{"compound": "non-crystalline SiC hydrogenated to 42 at.% H (cell formula Si₄₀C₄₄H₆₀)", "system": "reaction Si-Si + HBr → Si-Br + H-Si of one molecule with one Si-Si bond, at one 2.31 Å bond picked as typical, with the attacked Si bonded to 1 H, 2 C and 1 Si, and the leaving Si to 2 C and 2 Si at angles of 103°, 113° and 114° to the bond, at the transition state", "method": "r2SCAN+rVV10", "remark": "the glass is a bond-switching model; other bonds change too; the highest of 2 saddles", "net atomic charge on the attacked Si (Bader) [e]": 2.45, "q_Bader(leaving Si) [e]": 1.59, "Bader charge on the Br atom of the molecule [e]": -0.47, "QTAIM charge of the transferred H atom [e]": -0.40}